Sr2VSi3 (Fddd, no. 70)
functional: PBE
maximum local spin moment: 2.590 μ_B

cubic BAs (F-43m)
functional: r2SCAN
theoretical minimum direct band gap: 3.447 eV
expt.: smallest direct gap 4.12 eV (298 K, ellipsometry)

YSi2NbO8 (I-4, no. 82), (100) biaxial strain, ε = +0.75%
functional: PBE
theoretical Eg: 2.67 eV

TiNiAl2 (I4/mmm, no. 139), +4.5% uniaxial deformation along [001]
functional: BLYP
DOS near EF (about ±0.2 eV): 0.905 states/eV per atom
mean Fermi speed: 2.421 10⁵ m/s
spin polarization ratio near the Fermi energy: 13.66 %
maximum local spin moment: 0.953 μ_B